Simulation summary

clean Cu(111) vs. amorphous HfO<sub>2</sub> with 6.7 OH/nm², initial uptake of (cyclopentadienyl)tris(dimethylamido)hafnium after the inhibitor pyrrole (100 Pa; a full layer wherever it stays), precursor pressure of 10 Pa; transition-state theory on r²SCAN+rVV10 (no better than guessing on published processes) (remark: this method missed its lab check on sticking probabilities; first steps on ideal surfaces, not a film's selectivity; one patch of a glass that a learned potential made; this approach missed its lab check on selectivity; uptake on Cu(111) is rough; uptake on HfO2 is rough); log10 of the ratio of the uptake rate on Cu(111) to that on HfO<sub>2</sub> at 150 °C -7.0